First-principles data

Q: What does r2SCAN give for SrK2P2O6 (space group No. 12) (temp. 300 K)?
A: The lattice thermal conductivity is 1.9 W/m-K, the lattice contribution to thermal conductivity in the isotopically pure limit is 1.9 W/m-K, the lattice thermal conductivity of a polycrystal with 100 nm grains is 1.7 W/m-K, the phonon thermal diffusivity is 0.99 mm²/s and the heat-capacity-weighted phonon–phonon linewidth in per cent of frequency is 3.3.

Task: estimate the r2SCAN+U result for SrMgCr(PO4)2 (space group P-1) (at 300 K).
Answer: lattice thermal conductivity along the b axis 2.4 W/m-K

Task: estimate the r2SCAN+U result for CoCaSi4O10 (space group No. 68) (temp. 300 K).
Answer: lattice thermal conductivity along the a axis 2.2 W/m-K, lattice thermal conductivity along the b axis 2.2 W/m-K and phonon thermal conductivity parallel to c 1.0 W/m-K

Q: What does r2SCAN give for Na2Si2O5 (disodium disilicate) (space group No. 60) (temp. 300 K)?
A: The lattice thermal conductivity is 3.6 W/m-K, the lattice contribution to thermal conductivity in the isotopically pure limit is 3.6 W/m-K, the lattice thermal conductivity of a polycrystal with 100 nm grains is 2.9 W/m-K, the phonon thermal diffusivity is 1.7 mm²/s and the heat-capacity-weighted phonon–phonon linewidth in per cent of frequency is 2.9.

Task: estimate the r2SCAN result for RbAlSiO4 (space group Pna21) (at 300 K).
Answer: lattice thermal conductivity along the b axis 2.2 W/m-K and phonon thermal conductivity parallel to c 2.2 W/m-K

Task: estimate the r2SCAN result for Na3B3O7H2 (space group No. 62) (temp. 300 K).
Answer: lattice thermal conductivity 2.2 W/m-K, lattice contribution to thermal conductivity in the isotopically pure limit 2.2 W/m-K, lattice thermal conductivity of a polycrystal with 100 nm grains 1.9 W/m-K, phonon thermal diffusivity 0.93 mm²/s and heat-capacity-weighted phonon–phonon linewidth in per cent of frequency 2.9

Q: What does r2SCAN+U give for NaCoPO4 (sodium cobalt(II) phosphate) (space group No. 14) (temp. 300 K)?
A: The lattice thermal conductivity along the a axis is 2.2 W/m-K, the lattice thermal conductivity along the b axis is 2.3 W/m-K and the phonon thermal conductivity parallel to c is 2.7 W/m-K.

Q: What does r2SCAN give for In2(HPO3)3 (space group P63/m) (at 300 K)?
A: The lattice thermal conductivity along the a axis is 1.1 W/m-K, the lattice thermal conductivity along the b axis is 1.1 W/m-K and the phonon thermal conductivity parallel to c is 4.8 W/m-K.

Task: estimate the r2SCAN result for K2Pd(SO4)2 (space group P-1) (at 300 K).
Answer: lattice thermal conductivity along the a axis 2.2 W/m-K and phonon thermal conductivity parallel to c 0.87 W/m-K

Q: What does r2SCAN+rVV10 give for Pt(SO4)2 (platinic sulfate) (space group No. 12) (temp. 300 K)?
A: The lattice thermal conductivity is 6.0 W/m-K, the lattice contribution to thermal conductivity in the isotopically pure limit is 6.0 W/m-K, the lattice thermal conductivity of a polycrystal with 100 nm grains is 4.7 W/m-K, the phonon thermal diffusivity is 2.9 mm²/s and the heat-capacity-weighted phonon–phonon linewidth in per cent of frequency is 1.3.

Task: estimate the r2SCAN result for SrB12H12 (space group P31c) (at 300 K).
Answer: lattice thermal conductivity 1.7 W/m-K, lattice contribution to thermal conductivity in the isotopically pure limit 1.7 W/m-K, lattice thermal conductivity of a polycrystal with 100 nm grains 1.4 W/m-K, phonon thermal diffusivity 1.1 mm²/s and heat-capacity-weighted phonon–phonon linewidth in per cent of frequency 1.0

Task: estimate the r2SCAN result for LiLaC2O6 (space group No. 15) (temp. 600 K).
Answer: lattice thermal conductivity along the a axis 1.9 W/m-K, lattice thermal conductivity along the b axis 1.4 W/m-K and phonon thermal conductivity parallel to c 1.4 W/m-K

Task: estimate the r2SCAN+rVV10 result for C2H6N4O4PRb (space group No. 43) (temp. 300 K).
Answer: lattice thermal conductivity 1.0 W/m-K, lattice contribution to thermal conductivity in the isotopically pure limit 1.0 W/m-K and heat-capacity-weighted phonon–phonon linewidth in per cent of frequency 3.4

Q: What does r2SCAN give for Ba2MgB6O12 (space group R-3) (at 600 K)?
A: The lattice thermal conductivity along the a axis is 1.9 W/m-K, the lattice thermal conductivity along the b axis is 1.9 W/m-K and the phonon thermal conductivity parallel to c is 1.4 W/m-K.

Q: What does r2SCAN+U give for MnPtSnO6 (space group P42nm) (at 300 K)?
A: The lattice thermal conductivity is 21 W/m-K, the lattice contribution to thermal conductivity in the isotopically pure limit is 21 W/m-K, the lattice thermal conductivity of a polycrystal with 100 nm grains is 12 W/m-K, the phonon thermal diffusivity is 7.5 mm²/s, the isochoric heat capacity per unit volume is 2.76 MJ/(m³ K) and the heat-capacity-weighted phonon–phonon linewidth in per cent of frequency is 0.72.

Q: What does r2SCAN+U give for CaFeTiP3O12 (space group No. 161) (temp. 300 K)?
A: The lattice thermal conductivity along the a axis is 2.3 W/m-K, the lattice thermal conductivity along the b axis is 2.3 W/m-K and the phonon thermal conductivity parallel to c is 1.9 W/m-K.

Q: What does r2SCAN+rVV10 give for Se2S (space group No. 1) (temp. 300 K)?
A: The lattice thermal conductivity is 0.50 W/m-K, the lattice contribution to thermal conductivity in the isotopically pure limit is 0.51 W/m-K, the lattice thermal conductivity of a polycrystal with 100 nm grains is 0.46 W/m-K, the phonon thermal diffusivity is 0.38 mm²/s, the isochoric heat capacity per unit volume is 1.31 MJ/(m³ K) and the heat-capacity-weighted phonon–phonon linewidth in per cent of frequency is 5.2.

Task: estimate the r2SCAN result for BaPd(PO4)2 (space group C2/m) (at 300 K).
Answer: lattice thermal conductivity 2.8 W/m-K, lattice contribution to thermal conductivity in the isotopically pure limit 2.8 W/m-K, lattice thermal conductivity of a polycrystal with 100 nm grains 2.3 W/m-K, phonon thermal diffusivity 1.3 mm²/s and heat-capacity-weighted phonon–phonon linewidth in per cent of frequency 2.8

Task: estimate the r2SCAN result for NaLaC2O6 (space group No. 26) (temp. 300 K).
Answer: lattice thermal conductivity 2.0 W/m-K, lattice contribution to thermal conductivity in the isotopically pure limit 2.0 W/m-K, lattice thermal conductivity of a polycrystal with 100 nm grains 1.7 W/m-K, phonon thermal diffusivity 0.89 mm²/s and heat-capacity-weighted phonon–phonon linewidth in per cent of frequency 2.9

Task: estimate the r2SCAN+U result for NiCuAgF6 (space group No. 163) (temp. 300 K).
Answer: lattice thermal conductivity 2.7 W/m-K, lattice contribution to thermal conductivity in the isotopically pure limit 2.7 W/m-K, lattice thermal conductivity of a polycrystal with 100 nm grains 2.3 W/m-K, phonon thermal diffusivity 0.96 mm²/s, isochoric heat capacity per unit volume 2.81 MJ/(m³ K) and heat-capacity-weighted phonon–phonon linewidth in per cent of frequency 3.0

Q: What does r2SCAN give for AuCuF6 (space group No. 148) (temp. 300 K)?
A: The lattice thermal conductivity is 6.9 W/m-K, the lattice contribution to thermal conductivity in the isotopically pure limit is 6.9 W/m-K, the lattice thermal conductivity of a polycrystal with 100 nm grains is 5.2 W/m-K, the phonon thermal diffusivity is 2.5 mm²/s, the isochoric heat capacity per unit volume is 2.74 MJ/(m³ K) and the heat-capacity-weighted phonon–phonon linewidth in per cent of frequency is 3.2.

Q: What does r2SCAN give for Na2Zn(PO4)(OH) (space group P21/c) (at 300 K)?
A: The lattice thermal conductivity along the a axis is 1.8 W/m-K, the lattice thermal conductivity along the b axis is 1.6 W/m-K and the phonon thermal conductivity parallel to c is 1.5 W/m-K.

Q: What does r2SCAN+rVV10 give for YO(NO3) (yttrium oxide nitrate) (space group No. 54) (temp. 300 K)?
A: The lattice thermal conductivity is 3.7 W/m-K, the lattice contribution to thermal conductivity in the isotopically pure limit is 3.7 W/m-K, the lattice thermal conductivity of a polycrystal with 100 nm grains is 3.3 W/m-K, the phonon thermal diffusivity is 1.5 mm²/s and the heat-capacity-weighted phonon–phonon linewidth in per cent of frequency is 1.8.

Q: What does r2SCAN give for SrO3 (space group No. 41) (temp. 300 K)?
A: The lattice thermal conductivity is 3.0 W/m-K, the lattice contribution to thermal conductivity in the isotopically pure limit is 3.0 W/m-K, the lattice thermal conductivity of a polycrystal with 100 nm grains is 2.4 W/m-K, the phonon thermal diffusivity is 1.3 mm²/s and the heat-capacity-weighted phonon–phonon linewidth in per cent of frequency is 3.5.